Calculated properties

cubic perovskite PbSnO3 by LDA -> polycrystalline shear modulus in the Voigt-Reuss-Hill approximation 92.24 GPa, E_Hill 235.7 GPa, elastic constant C11 320.3 GPa, elastic constant C12 104.7 GPa, elastic constant C44 83.12 GPa
V2RuFe [P4/mmm, tetragonal] by RPBE (remark: doubtful: it includes the strain energy of another functional's geometry) -> E_form -0.15 eV per atom